Calculated properties

[r2SCAN on r2SCAN+rVV10 geometries] HfO₂ (amorphous, 6.7 surface OH per nm²), surface Hf atom (bonded to 6 O; 1.7 Å below the adsorbate-free surface's top heavy atom) beside the adsorbed product of the step O-H* + O-Hf(NEtMe)3* → (O)2Hf(NEtMe)2* + HNEtMe (earlier: Hf(NEtMe)4 binds at O-H and loses NEtMe as HNEtMe), coverage 0.84 per nm² (remark: one small patch, and a learned potential made the glass; the product may have lower forms): Bader charge on Hf in the ground state = 2.61 e, Bader charge on Hf in the core-hole state, including the charge of the hole = 2.76 e